DFT results

r²SCAN gives BaIr2O6 [R3] a shear modulus of 45 GPa and a Young's modulus of 116 GPa. r²SCAN predicts that TaSbO5 [P2_1/c] has a bulk modulus of 143 GPa. r²SCAN gives the V5B2HS (001) surface [I4/mcm] a surface energy of 1.84 J/m². r²SCAN+rVV10 gives ZrSn(BO3)2 [R-3] a volume of 12.0 Å³ per atom. r²SCAN predicts that Ag4Au9 [Fm-3m] has a formation energy of -0.04 eV per atom. r²SCAN predicts that the Ag10Si4O13 (010) surface [P-1] has a surface energy of 0.68 J/m². r²SCAN predicts that the Fe13Co3 (001) surface [P4/mmm] has a surface energy of 2.64 J/m². r²SCAN predicts that SiB144O23 [P3m1] (no spin) has a volume of 7.4 Å³ per atom. r²SCAN+rVV10 predicts that KGe5P7 [P2/m] has a shear modulus of 19 GPa and a Young's modulus of 47 GPa. r²SCAN gives Rb2NbO3 [C2/m] a volume of 18.4 Å³ per atom. r²SCAN gives K2MgAu9 [Pmna] a density of 12.07 g/cm³, an energy above competing phases of 18 meV/atom, a cohesive energy of 3.16 eV/atom and a states at Fermi level of 0.20 per eV per atom. r²SCAN gives ScPt4Al [I4/mmm] a density of 15.40 g/cm³, an energy above competing phases of -1 meV/atom, a cohesive energy of 6.19 eV/atom and a states at Fermi level of 0.26 per eV per atom. r²SCAN gives CrB [Cmcm] a formation energy of -0.42 eV per atom. In experiments on CrB (Cmcm), the formation enthalpy is -75.4 kJ/mol (orthorhombic). r²SCAN predicts that the SrZn5 (10-10) surface [P6/mmm] has a work function of 2.57 eV. r²SCAN predicts that the Na (001) surface [P4_2/mnm] has a work function of 2.71 eV. When Na (Im-3m) is measured, the work function is 2.75 eV (very pure sample). the study of a defect (r²SCAN, against HSE06's band edges) predicts that substitutional sodium on the calcium site (Na_Ca) in Ca7Mg2Te4Se5 [Imm2] has a defect's formation energy in mid-gap, under the growth that favours it of -0.55 eV. r²SCAN predicts that ZrRe4N8 [P63/mmc] has a net magnetic moment of 0.00 μB per atom. r²SCAN+U predicts that Mn4Sb2O9 [P-1] has a net magnetic moment of 0.00 μB per atom. r²SCAN+rVV10 predicts that LaBi14TcO8Se16 [P4mm] has a formation energy of -0.85 eV per atom. HSEsol predicts that BeAl2SnN4 [Pmc2_1] has a formation energy of -1.00 eV per atom. r²SCAN predicts that In17RuNbMo2O36 [P1] has a largest atomic moment of 2.14 μB and a magnetisation of 0.07 T. the study of adsorption in BEEF-vdW (on RPBE's structures) predicts that the Hf2Ni3Pd3 (0001) surface [P3m1] (slab: large) has a spread of the adsorption energy of C over BEEF-vdW's ensemble of 0.47 eV, a spread of the adsorption energy of O over BEEF-vdW's ensemble of 0.17 eV and a spread of the adsorption energy of C less that of O over BEEF-vdW's ensemble of 0.56 eV. r²SCAN gives ZrZnGe [Pnma] a formation energy of -0.58 eV per atom. r²SCAN gives PdPtB [P2_12_12_1] a bulk modulus of 207 GPa. r²SCAN gives Pa3Co20B6 [Fm-3m] a volume of 10.7 Å³ per atom. r²SCAN+U, scaled to measurement gives scheelite SrWO4 (ion: Mn2+) an energy of Mn²⁺'s emission from r2SCAN+U of 2.32 eV. r²SCAN+U predicts that HfVO5 [P2/c] has a formation energy of -2.63 eV per atom. r²SCAN predicts that Gd25Mo3O48 [R-3] has a density of 7.68 g/cm³, an energy above competing phases of 26 meV/atom, a cohesive energy of 6.76 eV/atom and a states at Fermi level of 0.38 per eV per atom. r²SCAN+rVV10 predicts that Sc2GeTe4 [C2/m] has a volume of 29.5 Å³ per atom. r²SCAN predicts that SrMg2Ni9 [P4/mbm] has a volume of 13.5 Å³ per atom. r²SCAN gives HgZn3S4 [I-42m] a formation energy of -0.78 eV per atom. r²SCAN gives MgRuGa2 [P2_1/c] a density of 6.68 g/cm³, an energy above competing phases of -25 meV/atom, a cohesive energy of 3.79 eV/atom and a states at Fermi level of 0.27 per eV per atom.